According to MACE-MPA-0 (machine-learned potential), Gd3Sn7 in Cmmm has an incompressibility of 55 GPa.

According to MACE-MPA-0 (machine-learned potential), Y2Si2S7 in C2/m has an incompressibility of 54 GPa.